We ran r²SCAN on PtAl (C2/m) and found that its reflectance (450 nm) is 48 %, its reflectance (550 nm) is 50 %, its reflectance (633 nm) is 48 % and its reflectance (650 nm) is 48 %. When Ca3ScGa4 (P4/mmm) is calculated with r²SCAN, the reflectance (450 nm) is 55 %, the reflectance (550 nm) is 59 %, the reflectance (633 nm) is 57 % and the reflectance (650 nm) is 57 %. When TiPd3Zn2 (P4/mmm) is calculated with r²SCAN, the reflectance (450 nm) is 51 %, the reflectance (550 nm) is 53 %, the reflectance (633 nm) is 58 % and the reflectance (650 nm) is 59 %. We ran r2SCAN+rVV10 on PaOBrCl (R3m) and found that its reflectance (450 nm) is 15 %, its reflectance (550 nm) is 12 %, its reflectance (633 nm) is 9 % and its reflectance (650 nm) is 8 %. When MoPt$_{2}$Au (P4/mmm) is calculated with r²SCAN, the reflectance (450 nm) is 63 %, the reflectance (550 nm) is 62 %, the reflectance (633 nm) is 59 % and the reflectance (650 nm) is 61 %. We ran r²SCAN on IrSnP (P21/c) and found that its reflectance (450 nm) is 40 %, its reflectance (550 nm) is 36 %, its reflectance (633 nm) is 37 % and its reflectance (650 nm) is 39 %. We ran r²SCAN on MgCoB$_{4}$ (Pbam) and found that its reflectance (450 nm) is 41 %, its reflectance (550 nm) is 42 %, its reflectance (633 nm) is 44 % and its reflectance (650 nm) is 44 %. When Fe$_{2}$AlB$_{2}$ (P4/mbm) is calculated with r²SCAN, the reflectance (450 nm) is 46 %, the reflectance (550 nm) is 46 %, the reflectance (633 nm) is 52 % and the reflectance (650 nm) is 53 %. When Nb12RhSn3 (Pmmm) is calculated with r²SCAN, the reflectance (450 nm) is 56 %, the reflectance (550 nm) is 62 %, the reflectance (633 nm) is 65 % and the reflectance (650 nm) is 65 %. We ran r²SCAN on CuZnSb2 (P-3m1) and found that its reflectance (450 nm) is 65 %, its reflectance (550 nm) is 65 %, its reflectance (633 nm) is 72 % and its reflectance (650 nm) is 74 %. When Sc5Nb (Cmmm) is calculated with r²SCAN, the reflectance (450 nm) is 48 %, the reflectance (550 nm) is 53 %, the reflectance (633 nm) is 55 % and the reflectance (650 nm) is 56 %. When Ti6CoSe2 (P-62m) is calculated with r²SCAN, the reflectance (450 nm) is 48 %, the reflectance (550 nm) is 56 %, the reflectance (633 nm) is 61 % and the reflectance (650 nm) is 62 %.